Computed values

Crystal; Case; Method; Remark; Result
adsorbate-free Al(111) surface; ordered monolayer of the phosphonic acid C12H24F3O3P (R-PO(OH)2 → RPO3H* + ½ H2, R = 12,12,12-trifluorododecyl), 4.84 molecules/nm², 1 per cell; BEEF-vdW on rev-vdW-DF2 geometries; "this kind of calculation missed its lab check; such changes were mostly too negative; a thicker slab binds a little more weakly"; ΔΦ -0.37 eV
bare tetragonal SrTiO3(001), TiO2-ended; ordered monolayer of the thiol C12H26S (R-SH → RS* + H*, R = dodecyl, H* on a surface anion), 3.3 molecules/nm², 1 per cell; r2SCAN+rVV10 on rev-vdW-DF2 geometries; "this kind of calculation missed its lab check; such changes were mostly too negative"; Φ_coated − Φ_uncoated (step in E_vac at zero band bending) 0.36 eV